r2SCAN gives LuHfF7 (No. 105) a cell volume per atom of 15 Å³/atom.

r²SCAN+rVV10 predicts that ThBrCl (No. 164) has a cell volume per atom of 29 Å³/atom.